| Crystal | Space group | System | Theory | Remark | Result |
|---|---|---|---|---|---|
| bare TiN(100) | - | one impact of a neutral 25 eV H atom, incident along the normal, aimed at a point 0.1 Å from the highest Ti atom, on a line that passes 0.10 Å from Ti 0.2 Å below the top and 0.10 Å from N 2.2 Å below the top, slab at 0 K, depths below the host's highest atom, negative above it | r²SCAN molecular dynamics | the pseudopotentials make the closest collision's repulsion too high; one trajectory, not a mean; leaves out the loss to the electrons, which may be larger | depth of the projectile (at 5.5 fs) -1.51 Å; depth of the projectile (at 6.4 fs) -2.10 Å |
| PtAl2 | Fm-3m, cubic | Hf-on-Al substitution | RPBE on r²SCAN geometries | not checked against measurements | solution energy (against bulk Hf and bulk Al) 0.39 eV |
| a 3-atom Ni cluster on bare wurtzite ZnO(10-10) | - | unreacted with the surface | rev-vdW-DF2 | the same calculation in r2SCAN+rVV10 missed its lab check; rests on an intact structure that is metastable against reacting with the surface; the heaped form may be barely stable, or a saddle | energy of the heaped or upright form less the flat-lying form 1.04 eV |
| bare h-La2O3(0001) | - | band of the antisymmetric La-O stretch of O bonded to three La and Mo (mixed with the La-O stretch of O bonded to La and Mo; 2 modes per cell) at the reacting site after the step MoO2Cl2 → MoO2Cl* + Cl*, supercell cross-section 1.2 nm² | r²SCAN+rVV10 | such values missed their lab check in r2SCAN+rVV10; the product may have lower forms; less sure, as it couples to atoms that were held | harmonic wavenumber (intensity-weighted mean) 490 cm-1 |
| gaseous SiF3Br | - | name: bromotrifluorosilane | binary-encounter-Bethe (BEB) theory on G0W0 levels//ωB97X-D3(BJ) | not checked against measurements | total electron-impact ionization cross section at 15 eV 0.589 Å²; total electron-impact ionization cross section at 20 eV 2.11 Å²; total electron-impact ionization cross section at 30 eV 5.06 Å²; total electron-impact ionization cross section at 50 eV 7.89 Å²; total electron-impact ionization cross section at 70 eV 8.84 Å²; total electron-impact ionization cross section at 100 eV 9.03 Å² |
| the gas-phase ligand exchange WOF4 + SiH(CH3)3 → WH(O)F3 + SiF(CH3)3 | - | - | ωB97X-D3(BJ) | - | W-F distance (reacting bond in the first reactant) 1.85 Å; W-F Mayer bond order (reacting bond in the first reactant) 1.02; Hirshfeld charge on the W in the first reactant 1.01 e; Si-H distance (reacting bond in the second reactant) 1.49 Å; Si-H Mayer bond order (reacting bond in the second reactant) 0.94; Hirshfeld charge on the Si in the second reactant 0.36 e |
| reaction Ru(hfac)2(CO)2(g) + 5 H2(g) + 6 O2(g) → Ru(s) + 6 CO2(g) + 6 CO(g) + 12 HF(g) | - | hfac: hexafluoroacetylacetonate | ωB97M-V with measured sublimation enthalpies | this method missed its lab check | reaction enthalpy at 298 K -27.40 eV |
| rutile SnO2 | P4_2/mnm, tetragonal | Co-on-Sn substitution, charge 0, spin 1/2, about D2h symmetry, nucleus: O with 1 Co at 1.93 Å and 2 Sn at 2.08 to 2.09 Å, 1.93 Å from the atom with the most spin, mean of 4 alike | HSE06 | - | isotropic ¹⁷O hyperfine coupling a 0.25 MHz; axial ¹⁷O hyperfine coupling b (A∥ = a + 2b) 8.74 MHz; quadrupole coupling eQVzz/h of ¹⁷O 8.20 MHz; field-gradient asymmetry η 0.59; net spin on the atom (in its Voronoi cell) -0.036 electrons; net p spin on the atom (in its PAW sphere) -0.032 electrons |